Calculated properties

## B-doped Σ9 (114)[1-10] symmetric tilt grain boundary in bcc Mo, one solute atom per 0.84 nm²
DFT (r2SCAN) results
remark: not checked against measurements
E_seg^FS of an interstitial solute from bulk Mo, solute kept at its as-cleaved position (negative = bound): -2.97 eV

## C segregant at the N-terminated Mo(110)/TiN(111) coincidence interface, one solute atom per 0.98 nm², matched at 14:13 surface cells, rotated by 0.8°, TiN strained by 0.2% and -2.7%
DFT (r2SCAN) results
remark: not checked against measurements; an idealized interface, with no sites tried inside the TiN; the fracture surfaces are metastable
E_seg^FS, interstitial solute from bulk Mo to the TiN fracture surface (negative = bound): -1.09 eV